First-principles data

Compound & Space group & System & Method & Surface energy γ [J m⁻²] \\
\hline
Zr3P & Cmcm & (021) surface & r2SCAN & 1.83 \\